Within r2SCAN meta-GGA, Sb on Ga's site in beta-Ga2O3 (C2/m) (octahedral Ga site, charge +2) is found to have a Sb-O bond length (3 nearest O atoms) of 1.97 angstrom, a force constant k of the Sb–O stretch (3 nearest O atoms) of 13.5 eV/Å², an interatomic distance r(Sb–O) to the 4th closest O atom of 2.00 angstrom, a k$_{stretch}$(Sb–O) for the 4th nearest O of 10.8 eV/Å², a Sb–O distance (5th to 6th nearest O atoms) of 2.02 angstrom and a Sb–O stretching force constant for the 5th to 6th nearest O atoms of 8.9 eV/Å².

Within PBEsol ΔSCF on r2SCAN+rVV10 geometries, a surface Ta atom (bonded to 3 N, and to 2 O of the adsorbate; 0.2 Å above the adsorbate-free surface's top heavy atom) beside reacted O3 (split into 3 × O (on Ta)) on distorted cubic TaN(100) without adsorbates (at a coverage of 0.65/nm²) (remark: its lab check passed, but had no case like this; the thin slab distorts; the surface is metastable, as it has a lower form; the slab is probably too thin, so it may be 0.4 eV off; other products may be lower) is found to have a ΔBE(Ta 4f7/2) vs. the substrate peak of 0.40 eV.

Within GGA-PBEsol, an isolated W adatom at the A-type step (square microfacet) of Al(111) (remark: the same calculation in r2SCAN+rVV10 missed its lab check on barriers; the search for paths was incomplete; the adatom is metastable, as it's lower once it enters or rearranges the surface; it may sink or react before it hops) is found to have a migration barrier on the upper terrace, by hopping of 0.151 eV and an E$_{a}$ for hopping along the step foot of 0.634 eV.

Within harmonic transition-state theory on optB88-vdW//rev-vdW-DF2, CHNH* → CH* + NH* on Si-terminated RhSi(011) (MnP-type, b < a < c) (remark: the same calculation in rev-vdW-DF2 missed its lab check on barriers) is found to have a log10(k$_{f}$/s⁻¹) at 200 °C of -5.0, a log10(k$_{f}$/s⁻¹) at 300 °C of -1.8, a log10(k$_{f}$/s⁻¹) at 400 °C of 0.4 and a base-10 logarithm of the per-site reverse rate constant in s⁻¹ at 300 °C and unit coverages of 9.2.